## a Si vacancy near the interface of SiO2 on the polar faces of 4H-SiC (model 4), 1.3 Å into the 4H-SiC from interface 2, the C face, (000-1), of 4H-SiC against SiO2, at a site bonded to 4 C
HSE06 results
remark: one site in one model
net spin moment (charge state -3): 1 μB
shortest distance across the vacancy, C-C (charge state -3): 3.33 Å
largest Hirshfeld spin of one atom, on C (charge state -3): 0.56 μB

## a-HfO$_2$/a-Al$_2$O$_3$ interface with a nearby oxygen vacancy, 0.9 Å deep in the a-HfO$_2$ layer measured from interface 1, bonded to 1 Al and 2 Hf
HSE06 results
remark: one site in one model
net spin moment (charge state +1): 1 μB
shortest distance across the vacancy, Al-Hf (charge state +1): 3.45 Å
largest Hirshfeld spin of one atom, on Al (charge state +1): 0.29 μB

## interstitial H atom close to the interface of amorphous HfO$_2$ with single-layer WSe$_2$, 0.4 Å from interface 2 on the monolayer WSe$_2$ side, q = +1: bonded to 1 O, q = -1: bonded to 2 Hf
HSE06+D3(BJ) results
remark: one site in one model
net spin moment (charge state +1): 0.00 μB
length of the H atom's shortest bond, to O (charge state +1): 0.957 Å
intrinsic atomic orbital (IAO) charge of the H atom (charge state +1): 0.36 e

## N on O's site near the interface of SiO2 on the polar faces of GaN, 2.3 Å into the amorphous SiO2 from interface 1, the Ga face, (0001), of GaN against SiO2, at a site bonded to 2 Si
HSE06 results
remark: one site in one model
net spin moment (charge state 0): 1 μB
length of the N atom's shortest bond, to Si (charge state 0): 1.730 Å
intrinsic atomic orbital (IAO) charge of the N atom (charge state 0): -0.81 e
largest Hirshfeld spin of one atom, on N (charge state 0): 0.76 μB

## interstitial H atom close to the interface of amorphous Al$_2$O$_3$ with single-layer MoS$_2$, 0.1 Å from interface 2 on the monolayer MoS$_2$ side, q = +1: bonded to 1 O, q = -1: bonded to 1 Al
HSE06+D3(BJ) results
remark: one site in one model
net spin moment (charge state 0): 1 μB
length of the H atom's shortest bond, to S (charge state 0): 1.409 Å
intrinsic atomic orbital (IAO) charge of the H atom (charge state 0): 0.16 e
largest Hirshfeld spin of one atom, on Mo (charge state 0): 0.67 μB

## Ga-site vacancy close to the Al$_2$SiO$_5$/GaN(0001) interface, GaN side of interface 1, the Ga-face (0001) of GaN facing Al$_2$SiO$_5$, 6.1 Å in, 4 N neighbours
HSE06 results
remark: one site in one model; the defect moves or rebonds away from this site
net spin moment (charge state +4): 1 μB
shortest distance across the vacancy, N-N (charge state +4): 1.26 Å
largest Hirshfeld spin of one atom, on N (charge state +4): 0.76 μB

## single Ni impurity atom in glassy SiOₓ with x = 1.5, charge state 0, averaged over cells
r2SCAN results
remark: the glass is a bond-switching model
net spin moment (at the start of migration): 0.0 μB
distance from Ni to its nearest atom (at the start of migration): 2.11 Å
strain energy of the glass (at the start of migration): 3.35 eV

## defect complex of an oxygen vacancy and an added nitrogen atom near the a-Al$_2$O$_3$/a-InGaZnO$_4$ heterointerface, d$_{int}$ = 6.6 Å (in a-InGaZnO$_4$, from interface #2)
HSE06 results
remark: one site in one model; the defect moves or rebonds away from this site
net spin moment (charge state +3): 2 μB
length of the N atom's shortest bond, to O (charge state +3): 1.218 Å
intrinsic atomic orbital (IAO) charge of the N atom (charge state +3): -0.29 e
largest Hirshfeld spin of one atom, on N (charge state +3): 0.85 μB

## interstitial O near the a-SiO$_2$/a-InGaZnO$_4$ interface (model 2), 6.3 Å into the amorphous InGaZnO4 from interface 2, bonded to 1 Ga + 1 In + 1 Zn at charge +2, bonded to 1 Ga + 1 In + 1 Zn at charge -2
HSE06 results
remark: one site in one model; the defect moves or rebonds away from this site; its depth differs with its charge
net spin moment (charge state -2): 0.00 μB
length of the O atom's shortest bond, to Ga (charge state -2): 1.851 Å
intrinsic atomic orbital (IAO) charge of the O atom (charge state -2): -0.96 e

## defect complex of an oxygen vacancy and an added sulfur atom near the a-HfO$_2$/a-In$_2$O$_3$ heterointerface, d$_{int}$ = 2.4 Å (in a-In$_2$O$_3$, from interface #1)
HSE06 results
remark: one site in one model
net spin moment (charge state +4): 0.00 μB
length of the S atom's shortest bond, to O (charge state +4): 1.556 Å
intrinsic atomic orbital (IAO) charge of the S atom (charge state +4): 0.96 e

## As dangling bond backed by one each of As, Ga and In, with an S atom added, near the interface of Al$_2$O$_3$ on As-terminated In$_{0.5}$Ga$_{0.5}$As(001), 0.9 Å beneath the top (001) surface of In$_{0.5}$Ga$_{0.5}$As, As-terminated, in contact with Al$_2$O$_3$, interface 1
HSE06 results
remark: one site in one model; the passivant also bonds to other atoms
net spin moment (charge state 0): 1 μB
length of the S atom's shortest bond, to As (charge state 0): 2.257 Å
intrinsic atomic orbital (IAO) charge of the S atom (charge state 0): -0.22 e
largest Hirshfeld spin of one atom, on As (charge state 0): 0.59 μB

## V_Si near the interface of SiO$_2$ on a strain-relaxed Si$_{0.5}$Ge$_{0.5}$(001) substrate, 8.9 Å deep in Si$_{0.5}$Ge$_{0.5}$ from interface 2, site coordinated by 2 Ge and 2 Si
HSE06 results
remark: one site in one model
net spin moment (charge state -3): 1 μB
shortest distance across the vacancy, Si-Ge (charge state -3): 3.03 Å
largest Hirshfeld spin of one atom, on Si (charge state -3): 0.28 μB

## defect complex of an oxygen vacancy and an added nitrogen atom near the a-Al$_2$O$_3$/a-In$_3$GaZn$_2$O$_8$ heterointerface, d$_{int}$ = 0.4 Å (in a-Al$_2$O$_3$, from interface #2)
HSE06 results
remark: one site in one model
net spin moment (charge state +5): 0.00 μB
length of the N atom's shortest bond, to O (charge state +5): 1.203 Å
intrinsic atomic orbital (IAO) charge of the N atom (charge state +5): 0.39 e

## Si dangling bond (backed by three O) with added SH near the interface of SiO2 on Si0.75Ge0.25(110) strained to Si, d$_{int}$ = 4.3 Å (in a-SiO$_2$, from interface #2)
HSE06 results
remark: one site in one model
net spin moment (charge state 0): 0.00 μB

## an O vacancy near the interface of Al2O3 on As-terminated GaAs(001), 1.8 Å into the amorphous Al2O3 from interface 1, the upper As-terminated (001) face of GaAs against Al2O3, at a site bonded to 3 Al
HSE06 results
remark: one site in one model
net spin moment (charge state -1): 1 μB
shortest distance across the vacancy, Al-Al (charge state -1): 2.55 Å
largest Hirshfeld spin of one atom, on Al (charge state -1): 0.28 μB

## interstitial H near the interface of SiO2 on relaxed Si0.25Ge0.75(001), 1.0 Å from interface 2 on the a-SiO$_2$ side, q = +1: 1 Ge + 1 Si neighbours, q = -1: 1 Si neighbours
HSE06 results
remark: one site in one model; its depth differs with its charge
net spin moment (charge state -1): 0.00 μB
length of the H atom's shortest bond, to Si (charge state -1): 1.485 Å
intrinsic atomic orbital (IAO) charge of the H atom (charge state -1): -0.20 e

## one N atom on free-standing monolayer H-phase MoS$_2$ with a single S → O substitution in the upper S layer, at the energetically deepest site
rev-vdW-DF2 on r²SCAN+rVV10 geometries results
remark: bonds of the sheet break open
net spin moment: 1 μB

## V_Si near the interface of HfO$_2$/SiO$_2$ on Si(110), Si side of interface 1 (upper Si(110) face adjoining SiO$_2$), depth 2.8 Å, site with 4 Si neighbors
HSE06 results
remark: one site in one model
net spin moment (charge state -1): 1 μB
shortest distance across the vacancy, Si-Si (charge state -1): 2.47 Å
largest Hirshfeld spin of one atom, on Si (charge state -1): 0.18 μB

## O vacancy near the interface of amorphous Al$_2$O$_3$ on one-layer WSe$_2$, z = 5.5 Å into a-Al$_2$O$_3$ (z = 0 at interface 2), bonding neighbors: 3 Al
HSE06+D3(BJ) results
remark: one site in one model
net spin moment (charge state +1): 1 μB
shortest distance across the vacancy, Al-Al (charge state +1): 2.85 Å
largest Hirshfeld spin of one atom, on Al (charge state +1): 0.33 μB

## an O vacancy with added F near the interface of Al2O3 on 4H-SiC(0001), 0.8 Å into the amorphous Al2O3 from interface 1, the Si face, (0001), of 4H-SiC against Al2O3
HSE06 results
remark: one site in one model
net spin moment (charge state 0): 1 μB
length of the F atom's shortest bond, to Si (charge state 0): 1.637 Å
intrinsic atomic orbital (IAO) charge of the F atom (charge state 0): -0.49 e
largest Hirshfeld spin of one atom, on Al (charge state 0): 0.46 μB

## vacant O site near the interface of SiO$_2$ on both polar faces of Al$_{0.25}$Ga$_{0.75}$N, interface 1, a-SiO$_2$ on the metal face of Al$_{0.25}$Ga$_{0.75}$N(0001), 1.4 Å into the SiO$_2$, Ga/Si coordination 1/2
HSE06 results
remark: one site in one model
net spin moment (charge state 0): 0.00 μB
shortest distance across the vacancy, Si-Ga (charge state 0): 4.03 Å

## N on O's site with added H near the interface of amorphous Al2O3 on ZnO(11-20), 2.3 Å into the ZnO from interface 1
HSE06 results
remark: one site in one model; the passivant doesn't stay bonded at the defect
net spin moment (charge state +3): 1 μB
largest Hirshfeld spin of one atom, on N (charge state +3): 0.64 μB

## Si on Ga's site with added H near the interface of pseudomorphic Al0.25Ga0.75N on GaN(0001), 4.2 Å into the Al0.25Ga0.75N from interface 1, the Ga face, (0001), of GaN against Al0.25Ga0.75N
HSE06 results
remark: one site in one model; the passivant doesn't stay bonded at the defect
net spin moment (charge state +1): 1 μB
largest Hirshfeld spin of one atom, on Ga (charge state +1): 0.31 μB

## defect complex of an oxygen vacancy and an added nitrogen atom near the a-HfO$_2$/a-InGa$_3$Zn$_2$O$_8$ heterointerface, d$_{int}$ = 5.8 Å (in a-HfO$_2$, from interface #1)
HSE06 results
remark: one site in one model
net spin moment (charge state +5): 0.00 μB
length of the N atom's shortest bond, to O (charge state +5): 1.208 Å
intrinsic atomic orbital (IAO) charge of the N atom (charge state +5): 0.33 e

## an O vacancy with added S near the interface of amorphous HfO2 on amorphous SiO2, 0.3 Å into the amorphous HfO2 from interface 1
HSE06 results
remark: one site in one model
net spin moment (charge state +3): 1 μB
length of the S atom's shortest bond, to O (charge state +3): 1.515 Å
intrinsic atomic orbital (IAO) charge of the S atom (charge state +3): 0.62 e
largest Hirshfeld spin of one atom, on S (charge state +3): 0.47 μB

## one F atom on free-standing graphene with a six-atom hole (one ring), where it lands
RPBE-D3(0) on r²SCAN+rVV10 geometries results
net spin moment: 1 μB
size of the largest atomic moment that opposes the main one (in its PAW sphere): 0.52 μB
size of the largest atomic moment (in its PAW sphere): 0.54 μB

## one F atom on free-standing monolayer h-BN with a Stone-Wales defect, the relaxed defect's two sides differ, and one is called the upper, at the transition state for passing through
r²SCAN+rVV10 results
remark: bonds of the sheet break open; the atom heals the defect
net spin moment: 1 μB

## near-interface interstitial H atom in the pseudomorphic In$_{0.5}$Ga$_{0.5}$As-on-InP(001) stack, 3.1 Å into In$_{0.5}$Ga$_{0.5}$As off interface 1, relaxed to 1 As bond(s) at charge +1 and to 1 Ga bond(s) at charge -1
HSE06 results
remark: one site in one model; its depth differs with its charge
net spin moment (charge state -1): 0.00 μB
length of the H atom's shortest bond, to Ga (charge state -1): 1.641 Å
intrinsic atomic orbital (IAO) charge of the H atom (charge state -1): -0.19 e

## carbon in place of oxygen plus added hydrogen close to where amorphous Al$_2$O$_3$ meets the (001) surface of bixbyite-phase In$_2$O$_3$, site in bixbyite In$_2$O$_3$, depth 2.5 Å, origin at interface 1
HSE06 results
remark: one site in one model
net spin moment (charge state +2): 1 μB
largest Hirshfeld spin of one atom, on C (charge state +2): 0.57 μB

## As vacancy in the interfacial region between HfO$_2$ and the Ga-terminated GaAs(001) substrate, distance into GaAs from interface 1 of 4.7 Å, interface 1 being the upper (001) face of GaAs with cation termination, against HfO$_2$, neighbours 4 Ga
HSE06 results
remark: one site in one model
net spin moment (charge state -1): 0.00 μB
shortest distance across the vacancy, Ga-Ga (charge state -1): 2.59 Å

## C on O's site with added H near the interface of amorphous Al2O3 on amorphous InGaZn4O7, 1.9 Å into the amorphous InGaZn4O7 from interface 1
HSE06 results
remark: one site in one model; the passivant doesn't stay bonded at the defect; its depth differs with its charge
net spin moment (charge state +2): 1 μB
largest Hirshfeld spin of one atom, on C (charge state +2): 0.54 μB

## Al on Sn's site in free-standing monolayer SnO
HSE06 results
remark: such sites, shapes and spins missed their lab check
net spin moment (charge -1): 0.0 μB
distance from the Al atom to its nearest neighbour, O (charge -1): 1.70 Å
Bader charge of the Al atom (charge -1): 2.55 e